Simulation summary

Within AFQMC, Sr$_{2}$SiO$_{4}$ [I4/mmm] is found to have an E$_{coh}$ per atom of 5.813 eV/atom.
Within AFQMC, MgSiF$_{6}$ [Fm-3m] is found to have an E$_{coh}$ per atom of 5.048 eV/atom.
wurtzite CdSe [P63mc] was studied in AFQMC, where its E$_{coh}$ per atom equals 2.614 eV/atom. Experimentally, CdSe (P63mc) has a cohesive energy of 484 kJ/mol (heats of formation).
Within AFQMC, BaMgSe2 [Cm] is found to have an E$_{coh}$ per atom of 3.967 eV/atom.
Within AFQMC, B$_{2}$AsP [Cm] is found to have an E$_{coh}$ per atom of 4.915 eV/atom.
CaBeZnTe$_{3}$ [P3m1] was studied in AFQMC, where its E$_{coh}$ per atom equals 3.061 eV/atom.
Within AFQMC, AgAsN$_{2}$ [I-42d] is found to have an E$_{coh}$ per atom of 3.428 eV/atom.
AlSeH [P1] was studied in AFQMC, where its E$_{coh}$ per atom equals 3.438 eV/atom.
Within AFQMC, NaMgBN2 [I-4m2] is found to have an E$_{coh}$ per atom of 4.476 eV/atom.
LiAgB2Se4 [I-4] was studied in AFQMC, where its E$_{coh}$ per atom equals 3.804 eV/atom.
Mg$_{2}$AsN$_{3}$ [Cmc2$_{1}$] was studied in AFQMC, where its E$_{coh}$ per atom equals 4.145 eV/atom.
Within AFQMC, K$_{2}$CaGeO$_{4}$ [I-4] is found to have an E$_{coh}$ per atom of 4.583 eV/atom.
Within AFQMC, ordered CsCaP$_{0.5}$As$_{0.5}$ [P4mm] is found to have an E$_{coh}$ per atom of 2.884 eV/atom.
Within AFQMC, BaO2 [Cmcm] is found to have an E$_{coh}$ per atom of 4.469 eV/atom.
LiBS$_{2}$ [I-42d] was studied in AFQMC, where its E$_{coh}$ per atom equals 4.384 eV/atom.
Within AFQMC, MgB$_{2}$C$_{2}$ [Pnnm] is found to have an E$_{coh}$ per atom of 5.916 eV/atom.
AlSiP [P3m1] was studied in AFQMC, where its E$_{coh}$ per atom equals 4.412 eV/atom.
Within AFQMC, SnPS$_{3}$ [R-3] is found to have an E$_{coh}$ per atom of 3.592 eV/atom.
F [R-3m] was studied in AFQMC, where its E$_{coh}$ per atom equals 0.913 eV/atom. As measured, F2 (solid, Pm-3n) has a cohesive energy of 0.87 eV per atom (53.48 K, at the melting point).
Within AFQMC, AlSiS [R-3m] is found to have an E$_{coh}$ per atom of 4.503 eV/atom.
Mg$_{3}$N$_{2}$ [P-3m1] was studied in AFQMC, where its E$_{coh}$ per atom equals 3.679 eV/atom. Experimentally, Mg3N2 (Ia-3) has a cohesive energy of 439.58 kcal/mol (0 K).
Within AFQMC, wurtzite ZnO is found to have an E$_{coh}$ per atom of 3.814 eV/atom. In experiments on it, the cohesive energy is 3.8 eV per atom (heat of atomization, solid oxide).
zinc-blende ZnSe was studied in AFQMC, where its E$_{coh}$ per atom equals 2.877 eV/atom. When ZnSe (F-43m) is measured, the cohesive energy is 2.7 eV per atom (zincblende).
CNH$_{6}$F [R3m] was studied in AFQMC, where its E$_{coh}$ per atom equals 3.669 eV/atom.